{"compound": "CoAg2Cu", "space_group": "R3m", "method": "r2SCAN+rVV10", "remark": "doubtful: it includes the strain energy of another functional's geometry", "formation energy [eV/atom]": 0.25}
{"compound": "SnPt3SSe7", "space_group": "P3m1, No. 156", "system": "neutral selenium vacancy (V_{Se}) (site 5 of 7), simulation box of 48 atoms", "method": "r2SCAN+D3(BJ)", "mean outward shift of the defect site's first shell of neighbours [Å]": 0.047, "largest shift of a host atom [Å]": 0.074}
{"compound": "SrCu2Se2", "space_group": "P-3m1, No. 164", "system": "(11-20) surface plane, film thickness 4.1 Å", "method": "rev-vdW-DF2", "remark": "doubtful: it includes the strain energy of another functional's geometry", "surface energy [J/m2]": 0.48}
{"compound": "TiCu3Zn4", "space_group": "P4/mmm", "system": "neutral Zn vacancy, 32-atom cell, from the pure elements", "method": "GGA-PBEsol", "formation energy [eV]": 1.56}
{"compound": "TiCoPtAl", "space_group": "I-4m2, No. 119", "system": "substitutional vanadium on the titanium site, 1 out of 8", "method": "DFT-LDA", "remark": "doubtful: it includes the strain energy of another functional's geometry", "substitution energy [eV]": 1.15}
{"compound": "cubic BaMoO3", "system": "substitutional hafnium on the molybdenum site (Hf_{Mo}), 1 out of 8", "method": "optPBE-vdW", "density of states within about 0.4 eV of the Fermi level [states/eV per atom]": 0.390}
{"compound": "ZrCo4P2", "space_group": "P4_2/mnm, No. 136", "system": "(001) surface plane, film thickness 7.0 Å", "method": "HSE", "theoretical band gap [eV]": 0.00}
{"compound": "Cd2SeTe", "space_group": "Pmc2_1, No. 26", "system": "substitutional antimony on the selenium site (Sb_{Se}), 1 out of 8", "method": "DFT-LDA", "remark": "doubtful: it includes the strain energy of another functional's geometry", "substitution energy [eV]": 1.96}
{"compound": "Mg3CdZn4S8", "space_group": "P3m1, No. 156", "method": "DSH", "theoretical widest gap near the Fermi level [eV]": 3.636, "theoretical gap between filled and empty levels [eV]": 3.636}
{"compound": "Zr5Pb3O", "space_group": "P63/mcm", "method": "HSE", "density of states within about 0.4 eV of the Fermi level [states/eV per atom]": 0.443}
{"compound": "SrCa5HfO8", "space_group": "Immm, No. 71", "method": "GGA-PBEsol", "mean electronic relative permittivity": 3.671, "long-wavelength refractive index (mean over directions)": 1.916}
{"compound": "PdAu2Al6", "space_group": "Immm, No. 71", "system": "(100) surface plane, film thickness 8.5 Å", "method": "HSE", "work function [eV]": 4.40}